Simulation summary

compound	functional	remark	result
Zr0.8Hf0.2O2/SiGe stack	r²SCAN	a learned potential made the glass; this method failed its lab check	insulator density 6.106 g/cm³; insulator's optical permittivity 4.510
I-42d AgInS2(110) on P-4m2 InGaP2(100) [zincblende (110)]	r2SCAN+rVV10	not checked against measurements	valence offset (film less substrate) -0.33 eV; conduction offset (film less substrate) -0.92 eV
orthorhombic InPO4(011)/HfO2(010) (Pbca) interface	r2SCAN+rVV10	-	work of separation 1.70 J/m²; shortest distance across 2.03 Å
tetragonal Sr2ZnN2(001) grown on pyrochlore Ca2Ta2O7(100)	r2SCAN+rVV10 with HSE06 band edges	-	valence offset (film less substrate) 2.75 eV; conduction offset (film less substrate) 0.65 eV